crystal	space group	case	functional	remark	result
TaW4MoN6	P3m1	-	DFT (PBEsol)	-	density of states within about 0.4 eV of the Fermi level 0.661 states/eV per atom
PbSi4	Imm2, no. 44	-	DFT (PBEsol)	-	volume 23.2 Å³/atom
Fe5Sb2As2	Imm2	-	hybrid DFT (HSE06)	-	density of states within about 0.4 eV of the Fermi level 0.296 states/eV per atom; spin polarisation near the Fermi level 5.09 %; largest spin moment on one atom 3.082 μB
NiScMg	P-62m, no. 189	(10-10) facet, 6.1 Å film	optPBE-vdW	-	work function 3.51 eV
In4Rh5Nb	P4/mmm, no. 123	(101) facet, 11.9 Å film	HISS	doubtful: it includes the strain energy of another functional's geometry	surface energy 1.85 J/m2
InRh5Ta4	P4/mmm, no. 123	(110) facet, 8.1 Å film	DFT (r2SCAN)	-	mean distance to the nearest neighbour 2.663 Å; distance between the film's outermost nuclei 7.080 Å; shortest distance between two atoms 2.586 Å
NaHF2 (sodium hydrogen difluoride)	Pnnm, no. 58	(001) facet, 8.6 Å film	DFT (LDA)	doubtful: it includes the strain energy of another functional's geometry	surface energy 0.54 J/m2
tetragonal potassium niobium oxide	-	Co substituting for Nb, 25% Co	DFT (PBEsol)	-	net spin moment of the cell 1.999 μB; largest spin moment on one atom 1.043 μB
Te2As2S	R-3m, no. 166	2D sheet, 1 layer	vdW-DF-cx	-	electron affinity 4.08 eV
V3Sc2O8	C2/m, no. 12	(100) facet, 14.9 Å film	DFT (PBEsol)	-	magnetic moment 0.38 μB/atom
CuAuBa	P-6m2, no. 187	Ni substituting for Au, 1 in 8	DFT (r2SCAN)	doubtful	density of states within about 0.4 eV of the Fermi level 0.394 states/eV per atom
Sr2SbSnAs	P-1, no. 2	neutral Sb monovacancy, 30-atom cell, from the pure elements	optB88-vdW	doubtful: it includes the strain energy of another functional's geometry	formation energy 1.47 eV